Task: estimate the transition-state theory on rev-vdW-DF2//r2SCAN+rVV10 result for the reaction AlMe3 → AlMe2* + Me* (AlMe3 = trimethylaluminium) at a full inhibitor layer of (dimethylamino)trimethylsilane (bound by SiMe3(NMe2) + H* → SiC3H9* + C2H7N; 2.7 per nm²), less one molecule per cell, on a-Al<sub>2</sub>O<sub>3</sub> with an OH site density of 7.2 sites/nm² (1.11 nm² cell, gas at 10 Pa) (remark: not checked against measurements; from a constrained structure, not a true saddle; one patch of a glass that a learned potential made; the product can fall back, so it assumes a further step that takes 1 s; the slab has a lower form; with estimated vibrations).
Answer: log10 of the net turnover frequency in s⁻¹ at 150 °C, neglecting competing reactions -22.4, log10 of the net turnover frequency in s⁻¹ at 250 °C, neglecting competing reactions -18.5 and log10 of the net turnover frequency in s⁻¹ at 350 °C, neglecting competing reactions -17.6

Q: What does r2SCAN+rVV10 give for one N2 molecule in amorphous silicon oxycarbide with 9% C and no H (modelled as Si42C10O64) (at one cell's bottleneck, in a ring of 7 Si and 7 O atoms, centred 2.31 Å from the nearest atom of the undisturbed glass, closest contact N to O 2.52 Å, at the transition state) (remark: the glass is a bond-switching model; for the intact gas, which may also react with the glass)?
A: The molecular Bader charge is -0.02 e, the guest molecule bond length is 1.112 Å, the maximum atomic displacement of the glass is 0.25 Å and the ΔE<sub>strain</sub> of the amorphous host is 0.27 eV.

Task: estimate the B3LYP-D4/C-PCM result for Si–O bond cleavage in Si(OH)<sub>3</sub>-OAl(OH)<sub>2</sub>(H<sub>2</sub>O) (aluminum silicate cluster model) by HF<sub>2</sub>⁻ in aqueous solution (3 further explicit waters, etchant at 1 mol/L, associative path) (remark: this method missed its lab check; the metal has fewer neighbors than in many solids, so may react far more easily than its film; the metal may hold too few waters; forms with a further bridge, which can be much lower, were left out).
Answer: G(top) − G(bottom) at 25 °C for the two points that set the ωB97M-V barrier 63.9 kJ/mol

Q: What does r2SCAN+rVV10 give for a top In atom (originally bonded to 5 O) carrying 3 OiPr (the surface has 3 H on its O atoms) on In<sub>2</sub>O<sub>3</sub> (bixbyite), (111) surface, no adsorbates (1.78 nm² cell) (remark: a state may be metastable)?
A: The Bader charge of the In atom is 1.91 e, the net Bader charge of all ligands is -1.93 e, the outward displacement Δz of the indium atom is 1.11 Å, the d<sub>min</sub>(In–surface) is 2.10 Å and the no. of In-surface bonds left is 2.